DFT results

## wurtzite-derived Mg2N3Sb(100) surface, 5.1 Å film
HSE results
calculated band gap: 2.43 eV